Hg<sub>7</sub>Se<sub>3</sub>Te<sub>4</sub> in Cm, neutral Hg monovacancy (V<sub>Hg</sub>) (site 4 of 7), 42-atom supercell, elemental reference states
functional: PET-OMat-S (machine-learned potential)
formation energy: 1.4 eV